When Be3As2 in Pmma is calculated with r2SCAN, the volume is 15 Å³/atom. We ran r2SCAN on intermetallic LuCu₃Ga₂ in #65 and found that its volume is 15 Å³/atom.